DFT results

Crystal, Space group, System, Theory, Theoretical bandgap energy [eV], experiment
ordered LuTe0.5Se0.25S0.25, "P2/m, no. 10", -, DFT-r2SCAN, 0.00, -
ordered Cd0.8Zn0.2S(010) surface, "Imm2, no. 44", 10.2 Å thin film, DFT-HSE06, 2.69, -
Al8Cu3Ag2(110) surface, "Cmmm, no. 65", 20.5 Å thin film, HSEsol, 0.00, -
AlNbCN, P3m1, "(11-20) surface, 4.8 Å film", DFT-HSE06, 0.00, -
LaY5As5P, Cm, -, DFT-PBEsol, 0.00, -
Ga2Ti2Hf(100) surface, "P4/mbm, no. 127", 14.4 Å thin film, HISS, 0.00, -
WSTe, "Pmma, no. 51", "ultrathin sheet, thickness of 3 layers", rVV10, 0.83, -
ordered In0.6Al0.4P0.6As0.4(100) surface, "Imm2, no. 44", 4.1 Å thin film, DFT-HSE06, 2.31, -
Rh4Zr3Mg(11-20) surface, "R-3m, no. 166", 6.8 Å thin film, HSE03, 0.00, -
AgSbS2 (silver antimony disulfide), "P2/c, no. 13", "(010) slab, 11.4 Å thin film", DFT-HSE06, 1.51, bulk AgSbS2 (phase not stated): band gap = 1.73 eV
Co3Pt4Ni2, -, "(100) film, about 8 Å thick (on the ordered crystal's own axes), with Pd for the outermost Pt", DFT-HSE06, 0.00, -
KMnF4 (potassium tetrafluoromanganate(III)), "P21/c, no. 14", -, r2SCAN+rVV10, 1.49, -